Computed values

orthorhombic Ni₁₅RbN₃ [Cmmm] by r²SCAN -> V/N 12 Å^3/atom
hexagonal Hf₅Ge₃ [P6₃/mcm] by r²SCAN -> V/N 19 Å^3/atom